Computed values

When a neutral oxygen vacancy defect (site 6 of 8) in Ti3SiO8 (space group Cm) (36 atoms/cell) is calculated with PBEsol, the net spin moment of the cell is 2 μB and the largest spin moment on one atom is 0.289 μB.